Computed values

Calculations on the Va_Ca^{0} defect (20-fold site) in Ca-Ag-Al compound Ca3Ag2Al7 (R-3m, no. 166) (48-atom cell) with DFT-r2SCAN yield an electronic DOS in a window of about ±0.4 eV centered on the Fermi energy of 0.376 states/eV per atom.

Calculations on a (101) slab of Ca-Ag-Zn compound CaAg4Zn2 (I4/mmm, no. 139) (12.5 Å film) with HISS yield a work function of 4.1 eV.

Calculations on the Ti_V defect in Ca-V-Ir compound Ca2VIr3 (P63/mmc, no. 194) (1 in 6) with DFT-HSE06 (remark: doubtful: it includes the strain energy of another functional's geometry) yield an energy of substitution of -0.9 eV.

With DFT-PBEsol, we obtain for scandium palladium lead germanide (ScPd6PbGe) (P-6, no. 174) a bulk modulus B of 145 GPa.

Calculations on the Mo_Cd defect in Cu2CdGeTe4 (I-42m, no. 121) (1 in 5) with r2SCAN+rVV10 (remark: doubtful: the moment doesn't fit the electron count, so bands are partly filled on this k-mesh) yield a computed E_gap (HOMO-LUMO) of 0.000 eV.

With DFT-r2SCAN, we obtain for Fe6In2Sn3Pb (Imm2) (remark: not the ground state) a ρ_calc of 8.394 g/cc, an average distance from each atom to its closest neighbor of 2.665 Å, an a-axis lattice constant of 5.342 Å, a cell length b of 9.028 Å, a unit cell dimension c of 9.255 Å and an average distance between Sn and its 6 nearest neighbours of 2.723 Å.

Calculations on the (001) surface of LiInSi2O6 (C2/c) (10.1 Å film) with DFT-r2SCAN yield an IP of 6.2 eV.

With DFT-r2SCAN, we obtain for the Tl_Ga defect in Mg-In-Ga compound MgIn9Ga2 (P4/mmm, no. 123) (1 in 4) an electronic DOS in a window of about ±0.4 eV centered on the Fermi energy of 0.398 states/eV per atom.